- fourth transition state in the aqueous oxidation of the Si-H bond of SiHF2-H by HO2⁻, 3 further explicit waters, etchant at 1 mol/L, multistep oxidation; at this point: 4 H transfers: ωB97M-V/SMD//B3LYP-D4 Si-H Wiberg bond order (bond to the leaving group) 0.85, net atomic charge of the silicon centre from intrinsic atomic orbitals 1.46 e, leaving H atom charge (IAO) -0.22 e